Simulation summary

crystal & symmetry & system & functional & remark & result \\
\hline
half-Heusler YPdBi & - & neutral Vac_Bi defect, 24-atom supercell, referenced to the pure elements & optB88-vdW & doubtful: it includes the strain energy of another functional's geometry & ΔE_f 3.46 eV \\
Mg₆S₄TeSe & P1 & - & HSEsol & - & hole effective mass m_h* harmonically averaged over directions 0.669 mₑ \\
TiAu₈ & I4/mmm & - & PET-OMat-S (machine-learned potential) & - & atomic volume 17.8 A^3/atom \\
Zr₄VCN₄ & I4mm & (1 1 0) face, 4.5-Å-thick slab & r2SCAN meta-GGA & - & DOS near E_F (about ±0.2 eV) 0.457 states/eV per atom; spin polarization P close to the Fermi level 5.38 %; maximum site-projected spin moment 1.699 Bohr magnetons \\
Ti₃IrRh₂ & P4/mmm & Mn_Ti defect (next to 4 Ir, 4 Rh and 4 Ti), sublattice concentration 1/12 & GGA-PBEsol & - & substitution energy 1.06 eV \\
Ti3Se4 & P63/m & Zr substituting for Ti, 1 in 12 & GFN1-xTB (tight binding) & - & DOS near E_F (about ±0.4 eV) 2.757 states/eV per atom \\
Ag₂Pd₃Sn & C2/m & (0 1 0) face, 4.2-Å-thick slab & r2SCAN meta-GGA & - & calculated band gap 0.00 eV \\
Co₂Ga₂Sn & P3̄m1 & neutral Vac_Ga defect, 30 atoms per supercell & GGA-PBEsol & - & mean radial shift ⟨Δr⟩ of the defect's first neighbours (negative if inward) -0.048 angstrom; largest displacement magnitude among host-lattice atoms 0.243 angstrom \\